Calculated properties

With PET-OMat-S (machine-learned potential), we obtain for tetragonal Ir1 Ni2 Sn1 (space group P4/mmm) a lowest q = 0 optical phonon frequency ν_opt (minus sign if imaginary) of 90.52 cm-1.
Calculations on hexagonal As2 Bi1 Sc3 (space group P6₃/mmc) with MACE-MPA-0 (machine-learned potential) yield a lowest q = 0 optical phonon frequency ν_opt (minus sign if imaginary) of 44.11 cm-1.
Calculations on hexagonal As2 Cu1 Eu2 Ni1 (space group P6̄m2) with MACE-MPA-0 (machine-learned potential) yield a lowest q = 0 optical phonon frequency ν_opt (minus sign if imaginary) of 66.35 cm-1.
With MACE-MPA-0 (machine-learned potential), we obtain for tetragonal Al6 Co1 Cu1 Pt1 (space group P4mm) a lowest q = 0 optical phonon frequency ν_opt (minus sign if imaginary) of 80.59 cm-1.
With DFT (PBEsol), we obtain for AuGa4Sb (space group R-3m) a lowest q = 0 optical phonon frequency ν_opt (minus sign if imaginary) of 16.83 cm-1.
Calculations on tetragonal Ge1 P4 V1 Zn2 (space group I4̄) with SevenNet-0 (machine-learned potential) yield a lowest q = 0 optical phonon frequency ν_opt (minus sign if imaginary) of 72.15 cm-1.
Calculations on tetragonal Cl5 Mn1 Na3 (space group I4/mcm) with PET-OMat-S (machine-learned potential) yield a lowest q = 0 optical phonon frequency ν_opt (minus sign if imaginary) of -69.54 cm-1.
Calculations on tetragonal C4 Hf1 P1 V4 (space group I4/mmm) with MACE-MPA-0 (machine-learned potential) yield a lowest q = 0 optical phonon frequency ν_opt (minus sign if imaginary) of -74.45 cm-1.
Calculations on orthorhombic Ga1 La1 Pd1 Si1 (space group Cmcm) with DFT (PBEsol) yield a lowest q = 0 optical phonon frequency ν_opt (minus sign if imaginary) of 72.87 cm-1.
With MACE-MPA-0 (machine-learned potential), we obtain for hcp Ni (space group P6₃/mmc) (-3% biaxial strain in the (10-10) plane) a lowest q = 0 optical phonon frequency ν_opt (minus sign if imaginary) of 145.1 cm-1.
Calculations on rhombohedral Lu1 O6 Sb1 Zn2 (space group R3) with DFT (PBEsol) yield a lowest q = 0 optical phonon frequency ν_opt (minus sign if imaginary) of 88.94 cm-1, a relative permittivity εr (electronic contribution, averaged over directions) of 4.521, a zero-frequency electronic refractive index (directional average) of 2.126 and a birefringence (ne − no) of -0.034.
With HSE06+D3(BJ), we obtain for monoclinic C₁₀H₆Tl₂F₄N₄ (space group C2/m) (at 4 GPa) a lowest q = 0 optical phonon frequency ν_opt (minus sign if imaginary) of 22.12 cm-1.
With PET-OMAD-S (machine-learned potential), we obtain for hexagonal P4 Sc1 Zr1 (space group P6/mmm) a lowest q = 0 optical phonon frequency ν_opt (minus sign if imaginary) of 25.27 cm-1.
With PET-OMat-S (machine-learned potential), we obtain for rhombohedral Be3 Hg1 S7 Zn3 (space group R3m) a lowest q = 0 optical phonon frequency ν_opt (minus sign if imaginary) of 28.43 cm-1.
Calculations on tetragonal Mg4 Rb1 Sb3 (space group P4/mmm) with AM05 yield a lowest q = 0 optical phonon frequency ν_opt (minus sign if imaginary) of 37.45 cm-1.
With rVV10, we obtain for monoclinic S4 Ta1 Y1 (space group P2/m) a lowest q = 0 optical phonon frequency ν_opt (minus sign if imaginary) of -130.7 cm-1.
With PET-OMat-S (machine-learned potential), we obtain for tetragonal Ni2 Sc1 Ti1 (space group P4/mmm) a lowest q = 0 optical phonon frequency ν_opt (minus sign if imaginary) of 125.6 cm-1.
Calculations on Nb3MoAl2C2 (space group P3m1) with DFT (PBEsol) yield a lowest q = 0 optical phonon frequency ν_opt (minus sign if imaginary) of 84.02 cm-1.
Calculations on tetragonal Ga5 Rh1 U1 (space group P4/mmm) (+0.8% uniaxial strain along [100]) with MACE-MPA-0 (machine-learned potential) yield a lowest q = 0 optical phonon frequency ν_opt (minus sign if imaginary) of 97.26 cm-1.
Calculations on PtAg2Sn4 (space group C2/m) with DFT (PBEsol) yield a lowest q = 0 optical phonon frequency ν_opt (minus sign if imaginary) of 51.95 cm-1.
With rVV10, we obtain for C12H4F4Cl2O2 (space group P-1) a lowest q = 0 optical phonon frequency ν_opt (minus sign if imaginary) of 34.77 cm-1.
Calculations on Au2Bi3 (space group P63/mmc) with r2SCAN meta-GGA yield a lowest q = 0 optical phonon frequency ν_opt (minus sign if imaginary) of 26.01 cm-1.
Calculations on orthorhombic Co2 Pd1 Pt1 (space group Pmmm) with DFT-LDA yield a lowest q = 0 optical phonon frequency ν_opt (minus sign if imaginary) of 101.0 cm-1.
Calculations on orthorhombic Al1 Ga4 In1 N6 (space group Cmmm) with GFN1-xTB (tight binding) yield a lowest q = 0 optical phonon frequency ν_opt (minus sign if imaginary) of 55.28 cm-1.